Calculated properties

| Formula | Symmetry | System | Method | Remark | Result |
|---|---|---|---|---|---|
| tetragonal PbSn4SeTe4 | I4mm, no. 107 | - | r2SCAN | doubtful: the gap is so narrow that the bands may be inverted | hole effective mass (harmonic mean over directions) 0.091 mₑ |
| tetragonal CaZn2Al2 | P4/mmm, no. 123 | - | PBEsol | - | electron-phonon resistivity at 300 K 8.7 μΩ cm |
| Hf2MoPd | P4/mmm | - | PET-MAD-S 1.6 (machine-learned potential) | without LO-TO splitting | highest-frequency Γ mode without LO–TO splitting 210 cm-1 |
| tetragonal In2Te5 | I4/m, no. 87 | -4.5% biaxial strain in the (001) plane | optB88-vdW | - | calculated Eg^dir 0.771 eV |
| tetragonal ordered GeS0.5Se0.25Te0.25 | I-4m2, no. 119 | at 1.5 GPa | BLYP | - | calculated VBM–CBM gap 0.00 eV |
| cubic SrThF6 | Fm-3m, no. 225 | - | HISS | - | B0 47 GPa |
| orthorhombic Ti2WAl5 | Pmm2, no. 25 | - | PBEsol | - | electron-phonon resistivity at 300 K 38.3 μΩ cm |
| trigonal ordered PbGe0.5Si2.5 | P3m1, no. 156 | - | r2SCAN-L | - | DOS within ~0.2 eV of EF 0.151 states/eV per atom |